Computed values

B3CCo16Y4 [P-6m2] / DFT-r2SCAN / formation energy: -0.17 eV per atom
As2Hf3Sb2Ti [P3m1] / DFT-r2SCAN / formation energy: -0.90 eV per atom
Sc8As4S3 [C2/m] / DFT-r2SCAN / formation energy: -1.69 eV per atom
CaCr4O8 [R-3m] / r2SCAN+U / formation energy: -2.35 eV per atom
Co2Sn2Y [P2_1/m] / DFT-r2SCAN / formation energy: -0.22 eV per atom
CPu3Sn [Pm-3m] / DFT-r2SCAN / formation energy: -0.56 eV per atom
F6Mg2Zn [P-3m1] / DFT-r2SCAN / formation energy: -3.35 eV per atom
AsBa2F7 [C2/c] / DFT-r2SCAN / formation energy: -3.37 eV per atom
Mn5Ta4Ti [P4/mmm] / DFT-r2SCAN / formation energy: -0.12 eV per atom
La2Si2Sr [P4/mbm] / DFT-r2SCAN / formation energy: -0.66 eV per atom
LaPdZn11 [C2/m] / DFT-r2SCAN / formation energy: -0.29 eV per atom
La6NPd2Pt [P2_1/c] / DFT-r2SCAN / formation energy: -0.87 eV per atom
K3Nb2O9U [P-3m1] / r2SCAN+U / formation energy: -2.95 eV per atom
CrNaPo2 [P-3m1] / r2SCAN+rVV10 / formation energy: -0.50 eV per atom
GaPt2 [P6_3/mmc] / DFT-r2SCAN / formation energy: -0.53 eV per atom
BeCr2Se4 [Fd-3m] / DFT-r2SCAN / formation energy: -0.86 eV per atom